DFT results

## Mg2Sn2As3P(31-1) surface in C2
r²SCAN+rVV10 results
surface formation energy: 0.8 J m⁻²

## Ba2Hf2Ge3O12 in I41/acd
Boltzmann equation in r²SCAN results
fraction of the phonon thermal conductivity carried by interband tunneling at 300 K (r2SCAN BTE): 11.63 %
mean phonon Γ/ω (r2SCAN, 300 K): 1.4 %

## TiVC2 in R-3m
linear response in PBEsol results
electron-phonon mass enhancement parameter λ: 0.48

## LiMgBi in Cmmm
r2SCAN meta-GGA results
E_form: -0.3 eV per atom

## CdSn2O5(10-1) surface in C2/c
r²SCAN+rVV10 results
surface formation energy: 1.4 J m⁻²

## Y3Ta3OsIr4PtSb6 in Pmm2
r2SCAN meta-GGA results
calculated density: 11.57 g/cm^3
decomposition energy (negative if stable): 17 meV atom⁻¹
cohesive energy per atom: 6.07 eV per atom

## tetradymite-type Sb2Te2Se, carriers: holes, per-atom: 0.05
r2SCAN meta-GGA results
r2SCAN-calculated critical temperature for superconductivity at a hole doping level of 0.05 per atom: 0.3 K
Tc (anisotropic, r2SCAN, 0.05 holes/atom): 0.3 K
electron-phonon coupling strength calculated with r2SCAN at a hole concentration of 0.05 per atom: 0.38
ω_log (r2SCAN, 0.05 holes/atom): 8.0 meV

## NiPt2Se3 in P42/mbc
r2SCAN meta-GGA results
shear modulus G: 34 GPa
Young's modulus E: 94 GPa

## Zr5Te4 in I4/m
r2SCAN meta-GGA results
imaginary part of the interband dielectric function averaged over 800–2500 nm: 30.4
average 700–1350 nm optical absorption per particle volume for a small spherical nanoparticle in water: 7.3 μm² per μm³
average 400–700 nm optical absorption per particle volume for a small spherical nanoparticle in water: 19.7 μm² per μm³

## SrLaGa3O7 in Cmm2, wavelength: 193, thickness: 1200, diameter: 40, bias: 3, gap: HSE06, bands: semilocal
HSE06, with r²SCAN's spin-orbit correction results
calculated photodiode band gap: 5.04 eV

## FeRh3O6 in R3
r²SCAN+U results
E_form: -1.1 eV per atom

## Na4Tl4Al6Si6O24BrF in P23
r2SCAN meta-GGA results
E_form: -2.7 eV per atom